Calculated properties

Within r2SCAN, a (10-1)-oriented surface of monoclinic GaSi3C3N (Pm) (Ga termination above C, from the bulk band edges) is found to have an ionization energy of 5.98 eV. A Cu vacancy (VCu) in orthorhombic copper germanium sulfide (Imm2) (Δμ at the growth limit of lowest defect ΔHf) was studied in r2SCAN with HSE06 band edges, where its formation energy with Fermi level in mid gap equals 0.43 eV. Within HSE06, a random alloy of MgTi0.5Cr1.5O4 (C2/m) is found to have a calculated band gap of 2.41 eV. Si on N's site in Cu3N (Pm-3m) (in equilibrium with the phases into which the crystal would decompose) was studied in r2SCAN with HSE06 band edges, where its formation energy with Fermi level at valence band top (charge +1) equals 3.46 eV, its formation energy with Fermi level at valence band top (charge 0) equals 4.31 eV and its formation energy with Fermi level at valence band top (charge -1) equals 5.71 eV. In on Zn's site in cubic ZnIn2S4 (Fd-3m) was studied in r2SCAN with HSE06 band edges, where its transition level above valence band (+1/0) equals 2.35 eV and its transition level below conduction band (+1/0) equals 0.01 eV. Substitutional Si on the Ga site (SiGa) in trigonal AgMgGaF6 (silver magnesium gallium fluoride) (P-31c) was studied in r2SCAN with HSE06 band edges, where its transition level above valence band (+1/0) equals 4.32 eV and its transition level below conduction band (+1/0) equals 0.24 eV. Within DD-RSH-CAM, F vacancy in NaY(PO4)F (C2/m) (remark: further charges may be stable) is found to have a transition level above valence band (+1/0) of 7.57 eV, a transition level below conduction band (+1/0) of 2.41 eV, a transition level above valence band (0/-1) of 8.33 eV and a transition level below conduction band (0/-1) of 1.64 eV. rhombohedral CeNCl (R-3m) was studied in HSE06, where its calculated layer band gap equals 2.20 eV. Within r2SCAN, a (10-11)-oriented surface of C14 Laves phase Fe2Ti (TiFe termination above Fe) is found to have a work function of 3.96 eV. Within r2SCAN+U, a (110)-oriented surface of cubic Ni3Sb4O6F6 (I-43m) (half a layer of Ni2F2 termination above Sb) is found to have a moment within spheres of topmost atoms (Ni) of 1.65 μB. The (001) surface of tetragonal scheelite BiVO4 (I41/a) (ending in 2 O over BiV, from the bulk band edges) was studied in HSE06, where its ionization energy equals 7.90 eV. In on Si's site next to Te on Si's site in diamond cubic Si (Fd-3m) was studied in HSE06 (remark: shallow levels aren't counted), where its highest stable charge equals 1 e and its lowest stable charge equals 0 e. A (100)-oriented surface of monoclinic SrP3 (strontium phosphide) (C2/m) (P termination above 2 P) was studied in r2SCAN, where its work function equals 4.38 eV. Within RPA+ on HSE06's orbitals, Mn migration by the interstitial mechanism in In2O3 (bixbyite, charge +3, unpaired electrons: 4) (remark: r2SCAN's barrier changed by +0.40 eV from the smaller supercell to the larger, so it may not be converged in the cell's size; r2SCAN's value in the smaller cell, where this and the later corrections are taken, differs from the larger cell's by 0.40 eV; this method missed its lab check) is found to have a migration barrier (in all three dimensions) of 0.82 eV. Within r2SCAN+rVV10, monoclinic C14H12FeN2O6 (C2/c) is found to have a calculated layer band gap of 1.11 eV and a calculated layer least direct gap of 1.11 eV. A (100)-oriented surface of monoclinic KCrV2O7 (potassium chromium vanadium oxide) (P2/c) (half a layer of K termination above O) was studied in r2SCAN+U, where its moment within spheres of topmost atoms (Cr) equals 2.37 μB. The (10-10) surface of SrAl12O19 (P63/mmc) (ending in Sr (out of SrAl6O2) over O, half a plane of O, Al6O2 (out of SrAl6O2) and 2 O, from the bulk band edges) was studied in r2SCAN, where its ionization energy equals 6.40 eV. Within r2SCAN, a (101)-oriented surface of tetragonal Ca-Fe-Al compound CaFe4Al8 (I4/mmm) (half a layer of Al termination above Al and Fe2Al2) is found to have a work function of 4.28 eV. Li on Sr's site in Ba2SrTeO6 (R-3) was studied in r2SCAN with HSE06 band edges, where its zero phonon line (electron capture at charge 0) equals 4.23 eV, its relaxation energy (electron capture at charge 0) equals 1.36 eV, its mean phonon energy (electron capture at charge 0) equals 51 meV, its lower bound on the Huang Rhys factor (electron capture at charge 0) equals 26.6, its classical barrier to nonradiative capture (electron capture at charge 0) equals 1.51 eV and its emission peak if radiative (electron capture at charge 0) equals 2.86 eV. Within r2SCAN with HSE06 band edges, a native Sc interstitial (Sc_i) in tetragonal lithium scandate (I41/amd) (Δμ at the growth limit of lowest defect ΔHf) (remark: further charges may be stable) is found to have a formation energy with Fermi level in mid gap of -2.91 eV. Within HSE06, N on Se's site in Cu2Al2TeSe3 (C2) (site 2b at 0 0.76 0.5) is found to have a transition level above valence band (0/-1) of 0.08 eV and a transition level below conduction band (0/-1) of 2.01 eV. Sb on Ge's site in Cu2CdGeTe2S2 (C2) was studied in r2SCAN with HSE06 band edges, where its transition level above valence band (+1/0) equals 0.58 eV, its transition level below conduction band (+1/0) equals 0.46 eV, its transition level above valence band (0/-1) equals 0.91 eV and its transition level below conduction band (0/-1) equals 0.14 eV. Within r2SCAN+rVV10 with HSE06 band edges, a Bi antisite on the Sb site (BiSb) in monoclinic BiSbTe3 (P2/m) (Δμ at the growth limit of lowest defect ΔHf) is found to have a formation energy with Fermi level at valence band top (charge +2) of 0.97 eV and a formation energy with Fermi level at valence band top (charge 0) of -0.02 eV. A W–Si defect pair (WHf–SiHf) in baddeleyite-type hafnium oxide was studied in HSE06 (remark: some electrons of Si_Hf–W_Hf(-3) may be the host's own), where its transition level above valence band (-2/-3) equals 5.53 eV, its transition level below conduction band (-2/-3) equals 0.16 eV, its transition level above valence band (-3/-4) equals 5.65 eV and its transition level below conduction band (-3/-4) equals 0.04 eV.